First-principles data

Compound & Symmetry & System & Method & Remark & Electron work function [eV] \\
\hline
S$_6$Se$_4$Sn$_5$ & - & As on the S site (site 2 of 3) in a sheet, 1 out of 12 & EV93 & - & 5.78 \\
NbPd4 & I4/m & (100) surface, 6.2 Å film & WC & - & 4.29 \\
Nb$_2$O$_8$TiV (010) surface & Cmmm, no. 65 & slab thickness = 10.0 Å & PBEsol & doubtful: the cells may differ in a second way, such as a distortion that only some of them made, so their differences needn't come from the stated change & 4.72 \\
MoS$_4$Ta & Pmma, no. 51 & two-dimensional structure, 1L & rVV10 & - & 6.08 \\
Sc$_3$Zr (110) surface & P4/mmm, no. 123 & slab thickness = 6.8 Å & r2SCAN & - & 3.05 \\
ZrTaC2 & C2/m & (010) surface, 6.4 Å film & r2SCAN & - & 3.62 \\
NiP$_2$Zr$_2$ (11-20) surface & P6$_3$/mmc, no. 194 & slab thickness = 3.7 Å & HSE06 & - & 4.01 \\
Pd$_5$Pt$_4$Zn$_4$ & - & (110)-cut slab, thickness: approx. 14 Å, indexing: ordered cell, substitution: Ir for outermost Pt & r2SCAN & doubtful & 4.85 \\
NiTe (11-20) surface & R3m, no. 160 & slab thickness = 15.5 Å & optB88-vdW & - & 4.67 \\
ZrCu2In & Fm-3m & (110) surface, 4.5 Å film & r2SCAN & - & 4.12 \\
Au$_2$Mg$_3$Zr (110) surface & Pmc2$_1$, no. 26 & slab thickness = 12.1 Å & PBEsol & - & 4.03 \\
TiZn (101) surface & P4/mmm, no. 123 & slab thickness = 9.0 Å & HSE06 & - & 4.34 \\
In$_4$Mg$_5$Pd$_4$ (110) surface & I4/m, no. 87 & slab thickness = 8.6 Å & HISS & - & 4.03 \\
CNb$_2$STe & P3m1, no. 156 & two-dimensional structure, 2L & LDA & doubtful & 6.02 \\
In$_2$Rh$_2$Zn (100) surface & P4/mbm, no. 127 & slab thickness = 13.0 Å & vdW-DF2 & - & 4.25 \\
Sc2TiB6 & P6/mmm & (10-10) surface, 9.3 Å film & PBEsol & - & 3.68 \\
Cu$_5$Sb (010) surface & C2/m, no. 12 & slab thickness = 7.5 Å & r²SCAN+SOC & - & 4.43 \\
Al$_4$Co$_2$Ir (0001) surface & R-3m, no. 166 & slab thickness = 19.4 Å & rev-vdW-DF2 & - & 4.66 \\
Ni$_2$PtZn$_3$Zr$_3$ (10-10) surface & P-62m, no. 189 & slab thickness = 18.0 Å & r²SCAN+rVV10 & - & 3.88 \\
InMgPt$_2$ & - & (100)-cut slab, ~8 Å slab cut parallel to the {110} planes of the tetragonal parent structure & vdW-DF2 & - & 4.09 \\
Ti4AgZn & P4/mmm & (110) surface, 4.2 Å film & r²SCAN+SOC & - & 4.11 \\
HfS$_2$Te$_2$Zr & P2/m, no. 10 & two-dimensional structure, 3L & r²SCAN+rVV10 & doubtful & 5.13 \\
SeTi$_3$ (010) surface & Cmcm, no. 63 & slab thickness = 9.4 Å & mBEEF & - & 3.81 \\
HfMgPtZn (110) surface & F-43m, no. 216 & slab thickness = 4.5 Å & r²SCAN+D3(BJ)+SOC & - & 4.13 \\
TiSe2 & P63/mmc & sheet, 3 layers & r²SCAN+rVV10 & - & 5.56 \\
SnYbZn (10-10) surface & P6$_3$mc, no. 186 & slab thickness = 15.9 Å & optB86b-vdW & - & 4.48 \\
Mo$_4$W$_5$ (101) surface & I4/mmm, no. 139 & slab thickness = 11.9 Å & HSEsol & - & 4.01 \\
Cu$_2$NiRh (010) surface & C2/m, no. 12 & slab thickness = 3.8 Å & PBEsol & - & 4.55 \\
AlBa$_2$Pt (11-20) surface & R3m, no. 160 & slab thickness = 4.4 Å & r2SCAN & - & 2.41 \\
BNbW (100) surface & Cmcm, no. 63 & slab thickness = 9.7 Å & PBEsol & - & 4.26 \\
Cu$_2$InLu$_2$ (100) surface & P4/mbm, no. 127 & slab thickness = 3.6 Å & r²SCAN+D3(BJ)-ATM & - & 3.25 \\
CoMoP$_2$ (10-10) surface & P6$_3$/mmc, no. 194 & slab thickness = 14.2 Å & PBEsol & - & 5.00 \\